First-principles data

## triclinic Pt4I3Br5 [#1]
hybrid DFT (HSE06) results
remark: doubtful: it includes the strain energy of another functional's geometry
energy of mixing from PtI2 and PtBr2 in the P21/c structure: 7.980 meV/atom